Calculations on gaseous Mo(NtBu)(NMe2)⁺ (triplet, cation of: (tert-butylimido)(dimethylamido)molybdenum) with ωB97X-D3(BJ) (remark: a ground state's spin is unsure) yield a minimum center–ligand bond length r(Mo–N) of 1.686 Å, a longest Mo(center)–N(ligand) distance of 1.891 Å and a N–Mo–N angle of 110 °. Calculations on gaseous Mo(NtBu)(NH2)2⁻ (doublet, anion of: diamido(tert-butylimido)molybdenum) with ωB97X-D3(BJ) yield a minimum center–ligand bond length r(Mo–N) of 1.736 Å, a longest Mo(center)–N(ligand) distance of 2.018 Å, a N-Mo-N bond angle (min.) of 119 ° and a maximum bond angle θ(N-Mo-N) of 120 °. With PBE0-D3(BJ), we obtain for gaseous [Mo(NH2)4]2 a shortest Mo-N bond length (center to ligand) of 1.940 Å, a max. Mo-N bond length (central atom to ligand) of 2.117 Å, a partial charge on the central Mo from IAO population analysis of 1.23 e, a Bader partial charge on the Mo centre of 1.95 e and an intramolecular distance between the two central atoms of 2.476 Å. With ωB97X-D3(BJ), we obtain for gaseous Mo(NtBu)2(NMe2)2⁻ (doublet, anion of: bis(tert-butylimido)bis(dimethylamido)molybdenum) a minimum center–ligand bond length r(Mo–N) of 1.767 Å, a longest Mo(center)–N(ligand) distance of 2.035 Å, a N-Mo-N bond angle (min.) of 93 ° and a maximum bond angle θ(N-Mo-N) of 117 °.